Formula, Case, Method, Remark, ²⁹Si isotropic hf coupling (A_xx + A_yy + A_zz)/3 [MHz], Axial spin-dipolar term b of the ²⁹Si A-tensor (A∥ = a_iso + 2b) [MHz]
Si, "Au interstitial, charge 0, spin 1/2, about Td symmetry, nucleus: Si with 4 Si at 2.35 to 2.44 Å and 1 Au at 2.77 Å, 2.77 Å from the atom with the most spin, mean of 6 alike", r2SCAN on HSE06 geometries, this charge is never the stable one; probably depends on the cell's size; the isotropic part lacks core polarization, -21.6, 0.10